Task: estimate the PBEsol ΔSCF on r2SCAN+rVV10 geometries result for a surface Co atom (bonded to 9 Co, and to Cl of the adsorbate; 0.1 Å above the adsorbate-free surface's top heavy atom; one of 3 alike) beside the adsorbed product of the step MoO2Cl2 → MoO2Cl* + Cl* on pristine cobalt (0001) substrate (adsorption density 1.19 nm⁻²) (remark: its lab check passed, but had no case like this; its calibration, in a metal, may not carry over; the product may have lower forms; about the mean of a spin-split line).
Answer: BE(Co 2p3/2) relative to the Fermi edge with single-line experimental calibration 778.13 eV